First-principles data

As1 Hg3 P3 Sb2 in P31m by rVV10 → formation energy 0.10 eV atom⁻¹
Be1 S1 Se1 Te2 Zn3 in Pmm2 by optB88-vdW → formation energy -0.61 eV atom⁻¹
V6AlGa in Pm-3 by AM05 (remark: doubtful: it includes the strain energy of another functional's geometry) → formation energy -0.17 eV atom⁻¹
Au1 Ni2 W1 in I4̄m2 by DFT (LDA) → formation energy 0.13 eV atom⁻¹
Na2 O4 Si1 Sr1 in I4̄2m by MACE-MPA-0 (machine-learned potential) → formation energy -2.57 eV atom⁻¹
Mg2RuGa in Imm2 by DFT-HSE06 (remark: doubtful: it includes the strain energy of another functional's geometry) → formation energy -0.27 eV atom⁻¹
Ga6 La1 Zn1 in P4/mmm by WC → formation energy -0.34 eV atom⁻¹
A15 Mo₃Ge by r2SCAN+SOC → formation energy -0.16 eV atom⁻¹; vs experiment: formation enthalpy -21 kJ/mol
Bi3 Sn1 in Pmm2 by DFT-HSE06 → formation energy 0.08 eV atom⁻¹
InSn2Sb in R3m by DFT-r2SCAN → formation energy 0.12 eV atom⁻¹
Au1 Ba1 Sc1 Te3 in P2₁/m by DFT (LDA) (remark: doubtful: it includes the strain energy of another functional's geometry) → formation energy -1.16 eV atom⁻¹
Ag1 H6 K1 Rb1 Rh1 in P3m1 by DFT-r2SCAN → formation energy -0.30 eV atom⁻¹
IrIn2 in C2/m by DFT-PBEsol → formation energy -0.11 eV atom⁻¹
ordered Cs₀.₅Rb₀.₅SrBi in P4mm by DFT-r2SCAN → formation energy -0.89 eV atom⁻¹
Ga1 In1 Pd1 Ru1 in Pmmm by BEEF-vdW → formation energy -0.29 eV atom⁻¹
Pt2 Y2 Zn1 in Immm by DFT-HSE06 (remark: doubtful: it includes the strain energy of another functional's geometry) → formation energy -1.18 eV atom⁻¹
ordered NbAs₀.₅P₀.₅ in Pmc2₁ by DFT-r2SCAN → formation energy -0.84 eV atom⁻¹
Sc1 Sn2 Y1 in Amm2 by SevenNet-0 (machine-learned potential) → formation energy -0.71 eV atom⁻¹
Ge3 S1 Te5 in P3m1 by SCAN+rVV10 → formation energy 0.04 eV atom⁻¹
Ga1 Ru1 Sc1 in Imma by DFT (LDA) (remark: doubtful: it includes the strain energy of another functional's geometry) → formation energy -0.59 eV atom⁻¹
CrZrAs2 in P-3m1 by DFT-PBEsol → formation energy -0.66 eV atom⁻¹
Mo2 Pt1 W1 in P4/mmm by DFT (LDA) → formation energy -0.10 eV atom⁻¹
Mg1 Ni2 Zr1 in P4/mmm by TPSS → formation energy -0.26 eV atom⁻¹
Ba4 In1 Sb4 Tl3 in Cm by r2SCAN+D4 (remark: doubtful: it includes the strain energy of another functional's geometry) → formation energy -0.83 eV atom⁻¹
ordered Mg₀.₇₅Cd₀.₂₅O in Pmmm by RPA@r2SCAN → formation energy -2.53 eV atom⁻¹
Mg3 Mn1 Y2 in P4/mmm by optB88-vdW (remark: doubtful: it includes the strain energy of another functional's geometry) → formation energy 0.09 eV atom⁻¹
O6 Os1 Ru1 Sr1 in P312 by DFT-r2SCAN → formation energy -1.62 eV atom⁻¹
SnGeSe4 in I-4 by rev-vdW-DF2 (remark: doubtful: it relaxed to a cell whose proportions differ from the given one's by over 8%) → formation energy -0.24 eV atom⁻¹
Cu2 Ni1 W1 in P4mm by r2SCAN-L → formation energy 0.12 eV atom⁻¹
Cu1 Pd2 Pt1 in Cmmm by DFT (LDA) → formation energy -0.10 eV atom⁻¹
As4 Ga3 In3 P2 in P3m1 by vdW-DF-cx → formation energy -0.24 eV atom⁻¹
ordered Sr₁.₇₅Ca₀.₂₅As in R3m by WC → formation energy -0.93 eV atom⁻¹